First-principles data

Q: What does r2SCAN give for tetragonal CaSr2Zn (P4mm)?
A: The zinc 3d occupation number per atom is 10 and the DOS-weighted average of E − EF over occupied Zn 3d states is -7.12 eV.

Q: What does r²SCAN+rVV10 give for rhombohedral At2GeLa2 (R-3m)?
A: The electron effective mass is 0.47 m_0.